Simulation summary

trigonal ordered Sn0.375Ge0.625 (P3m1, #156), neutral vacant Sn site (Va_Sn) (next to 3 Ge and 1 Sn), Sn-rich limit, 32-atom supercell by DFT (r2SCAN) (remark: doubtful: it includes the strain energy of another functional's geometry) => energy of formation 1.4 eV
In3Ga3PAs5 (P3m1), neutral As interstitial, 36-atom cell, from the pure elements by DFT-PBE (remark: doubtful) => energy of formation 2.5 eV